Simulation summary

We ran r²SCAN+rVV10 on Ru(0001), with a quarter layer of O in hcp hollows (2×2), after adsorbing 15.9 F per nm² (1.01 nm² cell) (remark: a rebuilt layer, which a real surface needn't reach) and found that its mean net atomic charge (Bader) before modification, surface Ru that gains 1 added F neighbours is 0.16 e.

We ran r²SCAN+rVV10 on one Ne atom in ZnSnO3 (amorphous) (deepest energy well in a single cell, centered 2.44 Å from the closest atom of the undisturbed matrix, with a closest contact of 2.53 Å between Ne and O) (remark: not checked against measurements; a learned potential made the glass; the energy may include a settling of the glass) and found that its gas insertion energy E_ins (w.r.t. the free gas, negative for binding) is 0.24 eV and its zero-point energy (ZPE) contribution to the energy of solution is 0.04 eV.

When a V_O defect in the vicinity of the interface between HfO2 and the In-terminated (001) surface of InP (1.2 Å into the amorphous HfO2 from interface 1, the upper cation-terminated (001) face of InP against HfO2, at a site bonded to 2 Hf + 1 In) is calculated with TASK (remark: one site in one model; a nearby site is lower; a lower state of another sort isn't counted; a lower structure may be missing; the same calculation in HSE06 missed its lab check), the +2/0 CTL relative to the InP VBM is 0.85 eV.

We ran HSE06 on a Si vacancy near the SiO2/4H-SiC(1-100) interface (4H-SiC side of interface 2, 0.2 Å deep, C_3O_1 site) (remark: one site in one model; the defect moves or rebonds away from this site) and found that its net spin polarization N↑ − N↓ in charge state 0 is 0.00 μB and its minimum cross-vacancy O-C distance, q = 0 is 1.34 Å.

We ran RPBE//rev-vdW-DF2 on the reaction Hf(NH3)CpCl3* → Hf(NH3)CpCl2* + Cl* on Hf/N-terminated HfN(100) (remark: an adsorbate's ring lies on the surface, and has nearly left its metal) and found that its activation barrier relative to the adsorbed reactant is 0.65 eV.

We ran PBEsol on the [-12-10] step on the (10-10) surface of hexagonal cobalt metal (Co) in No. 194 (1 ML high, unreconstructed) (remark: the same calculation in r2SCAN+rVV10 missed its lab check) and found that its E_step per unit length (extrapolated to L → ∞ from terrace widths L = 7.9–15.8 Å) is 130.0 meV/Å.

We ran r2SCAN on Ru substituting for W at the coincidence interface of tetragonal WSi2(110) with Ti-terminated TiN(111) (most open W site, solute density 1/0.71 nm⁻², coincidence cell 4:9, twist 0.2°, ε(TiN) = 1.2%, 0.4%) (remark: not checked against measurements; an idealized interface, with no sites tried inside the TiN) and found that its energy of the segregated solute minus that of the solute on a substitutional site in bulk WSi2 is -1.24 eV.

When an O atom (neighbours Zn at 1.97 Å (which has 4 O), Zn at 2.05 Å (4 O), Zn at 2.07 Å (4 O), In at 2.18 Å (3 O); 2.74 Å from the defect) at an O vacancy with one H 2.7 Å away (charge 0; as H on metal; the missing O was bonded to 1 In and 2 Zn; the metals nearest to the vacant site are In at 1.7 Å, Zn at 2.2 Å, Zn at 2.5 Å, Zn at 2.6 Å and Zn at 3.1 Å) in a-In-Zn-O (cation ratio In:Zn = 1:5) is calculated with HSE06 on r²SCAN geometries (remark: not checked against measurements; a learned potential made the glass; this form is never the stable one in HSE06), the isotropic component of the ¹⁷O hyperfine tensor is -33.5 MHz, the smallest-magnitude principal value of the ¹⁷O hyperfine tensor is -18.7 MHz, the ¹⁷O hyperfine principal value (intermediate in magnitude) is -19.0 MHz and the ¹⁷O hyperfine principal value (largest in magnitude) is -62.8 MHz.